Simulation summary

Crystal, System, Method, Remark, Result
tin diffusion along the CSL heterointerface of Cu(111) and Ti(0001), "matched at 4:3 surface cells, rotated by 30°, Ti strained by -0.6% and -0.6%", RPBE, the same calculation in r2SCAN missed its lab check; an idealized interface, E(substitutional Sn) − E(most stable Sn state there) 0.00 eV; E(Sn_Cu + V_Cu pair) − E(most stable Sn state there) 0.30 eV
Sn diffusion along the coincidence interface of Cu(111) with O-terminated α-quartz SiO2(0001), "matched at 4:1 surface cells, rotated by 0°, SiO2 strained by 2.8% and 2.8%", RPBE, the same calculation in r2SCAN missed its lab check; an idealized interface, E(substitutional Sn) − E(most stable Sn state there) 0.06 eV; E(Sn_Cu + V_Cu pair) − E(most stable Sn state there) 0.00 eV; E(Sn interstitial or interstitialcy) − E(most stable Sn state there) 0.26 eV